First-principles data

Task: estimate the r²SCAN result for As substituting for Bi in Zr6BiSb (space group Pm-3) (1 in 4).
Answer: energy of substitution -0.84 eV

Task: estimate the r2SCAN+D3(BJ) result for I substituting for S (site 3 of 3) in Cd3S2Te (space group Fdd2) (1 in 8) (remark: doubtful: it includes the strain energy of another functional's geometry).
Answer: energy of substitution 1.43 eV